Calculated properties

| crystal | symmetry | system | theory | remark | result |
|---|---|---|---|---|---|
| WMoSTe3 | P-3m1 | Bi substituting for Te (site 1 of 3), 1 in 18 | B3LYP | doubtful | net spin magnetic moment per cell 0.500 Bohr magnetons; maximum atom-resolved spin moment 0.191 Bohr magnetons |
| Fe | I4/mmm | neutral O interstitial, 32-atom cell | DFT (PBE) | - | average DOS within approximately ±0.4 eV of the Fermi level 1.279 states/eV per atom; spin polarisation in the vicinity of the Fermi level 3.22 %; net spin magnetic moment per cell 3.961 Bohr magnetons; maximum atom-resolved spin moment 1.753 Bohr magnetons |
| ferroelectric LiNbO3 | R3c | (11-20) surface, 5.1 Å film | DFT (PBE) | - | VBM depth below vacuum 6.8 eV |
| Pt2SSeTe2 | #156 | atomically thin sheet, 1 ML | PBE+D3(BJ) | doubtful | VBM depth below vacuum 4.8 eV |